Calculated properties

According to r²SCAN+rVV10, a regular In-O bond near the interface of amorphous SiO2 on amorphous InGaZnO4 (model 2) (0.4 Å into the amorphous SiO2 from interface 1, total charge 0, reaction: In-O + HF → In-F + H-O) (remark: one path at one site in one model; the bonds that change differ from those named; not checked against measurements) has a relative energy of the initial state (zero: separated neutral site and HF gas molecule) of -0.35 eV and an E$_{TS}$ − E(site⁰) − E(HF, gas) of 0.85 eV.
At the HSE level, oxygen vacancy near the Si$_{4}$O$_{5}$N$_{2}$/Si(001) interface (0.3 Å into the amorphous Si4O5N2 from interface 1, total charge 0, reaction: Si-Si + HF → Si-F + H-Si) (remark: one path at one site in one model; the reactants have a lower arrangement; not checked against measurements) shows a relative energy of the initial state (zero: separated neutral site and HF gas molecule) of 0.92 eV.
At the RPBE level, regular In-O bond near the a-Al$_{2}$O$_{3}$/a-InGaZn$_{4}$O$_{7}$ interface (2.0 Å into the amorphous InGaZn4O7 from interface 2, total charge 0, reaction: among the atoms of In-O + HF, a step that breaks In-O, Zn-F, Zn-O, Zn-O, O-H and Al-O and forms In-F, Zn-O, Zn-O, Zn-F, O-Al, Al-O and O-H) (remark: one path at one site in one model; not checked against measurements) shows a relative energy of the initial state (zero: separated neutral site and HF gas molecule) of 0.96 eV and a formation energy of the final state from the neutral site and gas-phase HF of 0.62 eV.